Simulation summary

| compound | space group | system | functional | result |
|---|---|---|---|---|
| TaReTe4 | P-6m2 | at 4 GPa | LDA | DOS near EF (about ±0.2 eV) 0.807 states/eV per atom |
| MnFeNi6 | P4/mmm | +3.6% biaxial strain in the (110) plane, other dimensions held | GGA-PBEsol | DOS near EF (about ±0.2 eV) 0.756 states/eV per atom; spin polarization near EF -42.72 %; maximum spin magnetic moment on a single atom 3.362 μB; energy relative to the unstrained structure 40.13 meV per atom; mean in-plane stress (negative in compression) 15.19 GPa |